DFT results

tetragonal Sr2HfS4 in #139 by PBEsol → k at 193 nm 1.525